{"formula": "GaAl3O6", "sg": "R3, no. 146", "case": "applied [1-100]–[11-20] shear of +4.5%", "xc": "PBE+D3", "remark": "doubtful: it includes the strain energy of another functional's geometry", "energy difference ΔE with respect to the unstrained lattice [meV per atom]": 7.723}
{"formula": "VNbO4", "sg": "Cmmm, no. 65", "case": "[100] axis strained uniaxially by -3.6%", "xc": "SevenNet-0 (machine-learned potential)", "energy difference ΔE with respect to the unstrained lattice [meV per atom]": 16.93, "σ (uniaxial, tension positive) [GPa]": -13.05}
{"formula": "delta′-Ti2N", "sg": "I41/amd", "case": "+3% biaxial strain in the (001) plane", "xc": "LDA (VWN)", "remark": "doubtful: it includes the strain energy of another functional's geometry", "energy difference ΔE with respect to the unstrained lattice [meV per atom]": 47.48}
{"formula": "zinc-blende CdS", "case": "[111] axis strained uniaxially by -1%", "xc": "SevenNet-l3i5 (machine-learned potential)", "energy difference ΔE with respect to the unstrained lattice [meV per atom]": 0.464, "σ (uniaxial, tension positive) [GPa]": -0.557}
{"formula": "TaNbC", "sg": "P-3m1, no. 164", "case": "(11-20) plane strained biaxially by -0.75%", "xc": "LDA", "energy difference ΔE with respect to the unstrained lattice [meV per atom]": 2.229, "⟨σ∥⟩ (tension positive) [GPa]": -3.990}
{"formula": "InGa3Al2N6", "sg": "P3m1", "case": "+1.2% biaxial strain in the (0001) plane", "xc": "PET-MAD-S 1.6 (machine-learned potential)", "energy difference ΔE with respect to the unstrained lattice [meV per atom]": 4.023, "⟨σ∥⟩ (tension positive) [GPa]": 4.515}
{"formula": "YInTe2Cl2", "case": "ultrathin sheet, isotropic in-plane strain of +1.2%", "xc": "PET-OMAD-S (machine-learned potential)", "energy difference ΔE with respect to the unstrained lattice [meV per atom]": 1.444, "average in-plane stress (tensile positive) [N/m]": 0.369}
{"formula": "Zn2SSe", "sg": "P3m1, no. 156", "case": "(0001) plane strained biaxially by -0.75%", "xc": "RPBE", "energy difference ΔE with respect to the unstrained lattice [meV per atom]": 1.032, "⟨σ∥⟩ (tension positive) [GPa]": -0.928}
{"formula": "PdCoOSe", "sg": "R3m, no. 160", "case": "uniaxial [0001] strain of +1.5%, laterally clamped", "xc": "CHGNet 0.3.0 (machine-learned potential)", "energy difference ΔE with respect to the unstrained lattice [meV per atom]": 0.260, "σ (uniaxial, tension positive) [GPa]": 0.722}
{"formula": "ZrTi6N7", "sg": "C2/m", "case": "+1.6% biaxial strain in the (001) plane", "xc": "GFN1-xTB (tight binding)", "energy difference ΔE with respect to the unstrained lattice [meV per atom]": 6.997, "⟨σ∥⟩ (tension positive) [GPa]": 6.408}
{"formula": "NiCu4", "sg": "R-3m, no. 166", "case": "uniaxial [0001] strain of +2.4%, laterally clamped", "xc": "MEAM (force field)", "energy difference ΔE with respect to the unstrained lattice [meV per atom]": 5.335, "σ (uniaxial, tension positive) [GPa]": 5.951}
{"formula": "SnGeO4", "sg": "I-4m2, no. 119", "case": "[001] axis strained uniaxially by +1.2%", "xc": "r²SCAN", "energy difference ΔE with respect to the unstrained lattice [meV per atom]": 0.784, "σ (uniaxial, tension positive) [GPa]": 1.958}
{"formula": "Ge2TeSe", "case": "sheet, +1% uniaxial strain along a shortest lattice vector", "xc": "PET-OMat-S (machine-learned potential)", "energy difference ΔE with respect to the unstrained lattice [meV per atom]": 0.433, "uniaxial stress as force per unit width (positive for tension) [N/m]": 0.265}
{"formula": "GaAl3PSbAs2", "sg": "Amm2", "case": "+1.2% biaxial strain in the (001) plane", "xc": "GGA-PBE", "energy difference ΔE with respect to the unstrained lattice [meV per atom]": 2.163, "⟨σ∥⟩ (tension positive) [GPa]": 1.186}
{"formula": "ZrMoC2", "sg": "R-3m", "case": "-1.2% uniaxial strain along [0001]", "xc": "CHGNet 0.3.0 (machine-learned potential)", "energy difference ΔE with respect to the unstrained lattice [meV per atom]": 0.790, "σ (uniaxial, tension positive) [GPa]": -1.768}
{"formula": "HfZrO4", "sg": "P-4m2", "case": "+1.6% biaxial strain in the (001) plane", "xc": "GGA-PBEsol", "energy difference ΔE with respect to the unstrained lattice [meV per atom]": 9.627, "⟨σ∥⟩ (tension positive) [GPa]": 8.995}
{"formula": "AlZr2NbO8", "sg": "I-4, no. 82", "case": "[001] axis strained uniaxially by -1%", "xc": "GGA-PBEsol", "energy difference ΔE with respect to the unstrained lattice [meV per atom]": 1.095, "σ (uniaxial, tension positive) [GPa]": -3.017}
{"formula": "Cs2AgYCl6", "sg": "Fm-3m", "case": "-1% biaxial strain in the (001) plane", "xc": "LDA", "energy difference ΔE with respect to the unstrained lattice [meV per atom]": 1.207, "⟨σ∥⟩ (tension positive) [GPa]": -0.711}
{"formula": "Al2O3", "sg": "Pna2_1, no. 33", "case": "(010) plane strained biaxially by -1.2%", "xc": "r²SCAN", "energy difference ΔE with respect to the unstrained lattice [meV per atom]": 3.592, "⟨σ∥⟩ (tension positive) [GPa]": -5.085}
{"formula": "In2GaAsSb2", "sg": "Pmn2_1, no. 31", "case": "[100] axis strained uniaxially by +1.2%", "xc": "PET-OMat-S (machine-learned potential)", "energy difference ΔE with respect to the unstrained lattice [meV per atom]": 0.855, "σ (uniaxial, tension positive) [GPa]": 0.708}
{"formula": "AgPt3Au2", "sg": "C2, no. 5", "case": "(001) plane strained biaxially by -0.8%", "xc": "SevenNet-0 (machine-learned potential)", "energy difference ΔE with respect to the unstrained lattice [meV per atom]": 1.408, "⟨σ∥⟩ (tension positive) [GPa]": -1.701}
{"formula": "rutile GeO2", "case": "[001] axis strained uniaxially by -0.75%", "xc": "rigid-ion Morse (force field)", "energy difference ΔE with respect to the unstrained lattice [meV per atom]": 0.787, "σ (uniaxial, tension positive) [GPa]": -3.597}
{"formula": "cubic CsPbBr3", "sg": "Pm-3m, no. 221", "case": "applied [001]–[110] shear of +5.4%", "xc": "GGA-PBE", "energy difference ΔE with respect to the unstrained lattice [meV per atom]": 1.667, "stress in shear [GPa]": 0.234}
{"formula": "RuNbO4", "sg": "Cmmm, no. 65", "case": "[010] axis strained uniaxially by -2.4%", "xc": "MACE-MPA-0 (machine-learned potential)", "energy difference ΔE with respect to the unstrained lattice [meV per atom]": 5.032, "σ (uniaxial, tension positive) [GPa]": -5.855}
{"formula": "InGaPSb", "sg": "R3m, no. 160", "case": "[11-20] axis strained uniaxially by +1.5%", "xc": "SevenNet-l3i5 (machine-learned potential)", "energy difference ΔE with respect to the unstrained lattice [meV per atom]": 0.892, "σ (uniaxial, tension positive) [GPa]": 0.672}
{"formula": "collapsed tetragonal CaFe2As2", "sg": "I4/mmm, no. 139", "case": "(110) plane strained biaxially by -2.4%", "xc": "PET-OMat-S (machine-learned potential)", "energy difference ΔE with respect to the unstrained lattice [meV per atom]": 10.34, "⟨σ∥⟩ (tension positive) [GPa]": -4.425}
{"formula": "Al2SnO5", "sg": "Cmcm, no. 63", "case": "(001) plane strained biaxially by -0.8%", "xc": "MACE-MPA-0 (machine-learned potential)", "energy difference ΔE with respect to the unstrained lattice [meV per atom]": 1.306, "⟨σ∥⟩ (tension positive) [GPa]": -2.339}
{"formula": "rock-salt LaAs", "sg": "Fm-3m", "case": "-3% biaxial strain in the (001) plane", "xc": "GGA-PBEsol", "energy difference ΔE with respect to the unstrained lattice [meV per atom]": 33.68, "⟨σ∥⟩ (tension positive) [GPa]": -6.733}
{"formula": "Ge3Si5", "sg": "Amm2, no. 38", "case": "uniaxial [010] strain of -2.4%, laterally clamped", "xc": "GFN1-xTB (tight binding)", "energy difference ΔE with respect to the unstrained lattice [meV per atom]": 6.112, "σ (uniaxial, tension positive) [GPa]": -3.621}
{"formula": "CoNiF4", "sg": "Cmmm, no. 65", "case": "applied [001]–[010] shear of +3.6%", "xc": "PET-OMat-S (machine-learned potential)", "energy difference ΔE with respect to the unstrained lattice [meV per atom]": 2.000, "stress in shear [GPa]": 1.493}
{"formula": "MgZn4O5", "sg": "Imm2", "case": "-1.2% uniaxial strain along [010]", "xc": "r²SCAN", "energy difference ΔE with respect to the unstrained lattice [meV per atom]": 0.584, "σ (uniaxial, tension positive) [GPa]": -1.376}
{"formula": "tetragonal BaTiO3", "sg": "P4mm", "case": "-0.5% biaxial strain in the (100) plane", "xc": "MACE-MPA-0 (machine-learned potential)", "energy difference ΔE with respect to the unstrained lattice [meV per atom]": 0.377, "⟨σ∥⟩ (tension positive) [GPa]": -0.919}